Computed values

SiHI$_2$ adsorbed on the Si-terminated (111) face of CoSi$_2$ after preadsorption of 3.6 CO species per nm², A = 1.12 nm² by rev-vdW-DF2 (remark: this method missed its lab check on clean surfaces) => formation energy E$_f$ with respect to gaseous HI, SiH$_4$ and H$_2$ -2.37 eV
penetration of atomic fluorine into the silicon-terminated (111) surface of NiSi$_2$, most weakly bound F adatom at a coverage of 5.9 atoms/nm² (3 per cell), the rest remaining adsorbed, from its most stable surface site to its most stable subsurface site within 2.58 Å of the surface by RPBE on rescaled rev-vdW-DF2 geometries (remark: not checked against measurements; a whole plane shifted sideways, so it may depend on the slab's size; the saddle leads to a state with another adatom moved) => zero-point-exclusive overall barrier height 4.20 eV
F-43m phase of BAs with Se-for-As substitution at 6.25% of the As positions (doping level 2.3×10²¹ cm⁻³), periodically doped with neutral impurities, r2SCAN cell parameters from before doping, excluding SOC by r²SCAN (remark: the same calculation in HSE06 missed its lab check) => Fermi energy measured from the top of the valence band 1.765 eV, optical effective mass of electrons m*$_{opt}$ 0.415 m₀, unscreened plasma energy ħω_p 2.75 eV
F-dosed single-layer MoS$_2$, 5.7 F per nm², recoil ejection of MoF6S2 from the surface, whole MoF$_6$S$_2$ group kicked along the outward surface normal, 1 Mo–S bond to the surface, group's Mo atom 2.59 Å below the topmost atom, 1.40 nm² cell, 0 K by HSE06 on r2SCAN geometries (remark: not checked against measurements) => rigid separation energy of neutral MoF$_6$S$_2$ from the surface (no atoms relaxed) 0.40 eV